DFT (PBEsol) run on Fe3Co3Pt2 (Pmm2), 1 + 1 superlattice finished: largest atomic spin magnetic moment = 2.563 Bohr magnetons
DFT (PBEsol) run on WCo5 (Cmmm) (remark: doubtful) finished: largest atomic spin magnetic moment = 0.987 Bohr magnetons